CdAs2 [I4122] by HSE06+BSE -> median of the optical transition energies 3.278 eV
AlPdZrLi [P42/mmc, tetragonal] by r2SCAN+rVV10 (remark: doubtful: it includes the strain energy of another functional's geometry) -> ΔE vs. F-43m order 154.7 meV atom⁻¹
MnCdS2 [P-4m2] by rev-vdW-DF2 (remark: not the ground state) -> volume 20.7 Å3/atom
YFeIn [C2/m], at 8 GPa by PBEsol -> average DOS within approximately ±0.2 eV of the Fermi level 0.721 states/eV per atom, spin polarization P close to the Fermi level 20.61 %, largest local spin magnetic moment μ_spin 0.524 μ_B